Calculated properties

Pb<sub>6</sub>S<sub>2</sub>TeSe<sub>3</sub> (Amm2) by PET-MAD-S 1.6 (machine-learned potential) (remark: doubtful: the cell and its end members may not have kept one structure) -> energy of mixing from Pb3SSe2 and Pb3STe2 in the I4/mmm structure 13.27 meV/atom